Calculated properties

* wurtzite CdSe(10-10) (P6_3mc): r2SCAN+rVV10 surface energy σ 0.43 J/m2